Simulation summary

With BEEF-vdW, we obtain for orthorhombic Cd₂PtO₄ (space group Cmmm, No. 65) an elastic Debye temperature of 310.6 K. Calculations on tetragonal MgNa₂SnS₄ (space group I4̄, No. 82) (at the lattice parameters of MgNa₂SnSe₄) with r²SCAN yield an elastic Debye temperature of 239.1 K.